HSE06+D3(BJ) run on Ga4TeS3 (P3m1), As replacing Te, sublattice concentration 1/4 (remark: doubtful: it includes the strain energy of another functional's geometry) finished: energy of substitution = 0.44 eV
TASK run on ZrSn3S6Te2 (Cm), P replacing S (site 2 of 4), sublattice concentration 1/12 finished: density of states within about 0.4 eV of the Fermi energy = 0.119 states/eV per atom